First-principles data

Crystal	Symmetry	Case	Functional	Mean isomer shift against CaSnO3 or SnO2 [mm/s]
CsRb3Hg2Sn2	Pm, #6	119Sn Mössbauer spectrum	r2SCAN meta-GGA	2.11
Pt2AlSn4	R-3m, #166	119Sn Mössbauer spectrum	r2SCAN meta-GGA	2.03
Mg2In3Sn3	Pmmm, #47	119Sn Mössbauer spectrum	r2SCAN meta-GGA	2.67
Ga3Sn4	C2/m	119Sn Mössbauer spectrum	r2SCAN meta-GGA	2.50
BaMgSn3	I-4m2, #119	119Sn Mössbauer spectrum	r2SCAN meta-GGA	2.38
Pt15ZnSn4	P4/mmm, #123	119Sn Mössbauer spectrum	r2SCAN meta-GGA	1.43
Fe6Sn23	Fm-3m, #225	119Sn Mössbauer spectrum	r2SCAN meta-GGA	2.55
Ba2ScZn3Sn4	P-4m2, #115	119Sn Mössbauer spectrum	r2SCAN meta-GGA	2.06
LaNiSn2	Cmcm, #63	119Sn Mössbauer spectrum	r2SCAN meta-GGA	1.80
Ba2GaSn3	Cm, #8	119Sn Mössbauer spectrum	r2SCAN meta-GGA	2.09
Ca3Cu4Sn7	C2/m, #12	119Sn Mössbauer spectrum	r2SCAN meta-GGA	2.16
La2Ni3CuSn4	P-4m2, #115	119Sn Mössbauer spectrum	r2SCAN meta-GGA	1.71
Au4In2AlSn3	P3m1, #156	119Sn Mössbauer spectrum	r2SCAN meta-GGA	2.38
Y2MgNi4Sn3	P-4m2, #115	119Sn Mössbauer spectrum	r2SCAN meta-GGA	1.60
Sr2PdGa3Sn4	P-4m2, #115	119Sn Mössbauer spectrum	r2SCAN meta-GGA	2.15
Ga3Sn5F19	I4cm, #108	119Sn Mössbauer spectrum	r2SCAN meta-GGA	4.10
YAl2Sn2	Cmcm, #63	119Sn Mössbauer spectrum	r2SCAN meta-GGA	2.25
Sn3Se2S2	C2/m, #12	119Sn Mössbauer spectrum	r2SCAN+rVV10	2.74
Ca3Au7Sn3	P6_3/m, #176	119Sn Mössbauer spectrum	r2SCAN meta-GGA	1.96
Ba2Sn4Bi5	C2/m, #12	119Sn Mössbauer spectrum	r2SCAN+rVV10	2.55
Y3Ga2Sn3	Cmcm, #63	119Sn Mössbauer spectrum	r2SCAN meta-GGA	1.99
Sc3Ag4Sn4	Immm, #71	119Sn Mössbauer spectrum	r2SCAN meta-GGA	1.72
In2GaSn3	C2/m, #12	119Sn Mössbauer spectrum	r2SCAN meta-GGA	2.49
LaAu2Sn3	C2/m, #12	119Sn Mössbauer spectrum	r2SCAN meta-GGA	2.22
Y2Ir4AlSn3	P-4m2, #115	119Sn Mössbauer spectrum	r2SCAN meta-GGA	1.41
Ba2PdPt4Sn3	P-4m2, #115	119Sn Mössbauer spectrum	r2SCAN meta-GGA	1.80
BaAuSn3	I4mm	119Sn Mössbauer spectrum	r2SCAN meta-GGA	2.26
ScFe6Sn6	P6/mmm, #191	119Sn Mössbauer spectrum	r2SCAN meta-GGA	1.76
CaSn5Te6	C2/m, #12	119Sn Mössbauer spectrum	r2SCAN+rVV10	3.58
Ba3Ga4Sn7	C2/m, #12	119Sn Mössbauer spectrum	r2SCAN meta-GGA	2.47
LuNiSn4	Cmmm, #65	119Sn Mössbauer spectrum	r2SCAN meta-GGA	2.07
LaY2Ag4Sn4	Immm, #71	119Sn Mössbauer spectrum	r2SCAN meta-GGA	1.76